Calculated properties

PBE0-D3(BJ)//ωB97X-D3(BJ) predicts that gaseous MnCp(CO)(PH3) (name: carbonyl(cyclopentadienyl)(phosphine)manganese) (remark: a ground state's spin is unsure) has an electronic spin-state splitting E_quintet − E_triplet of 0.35 eV.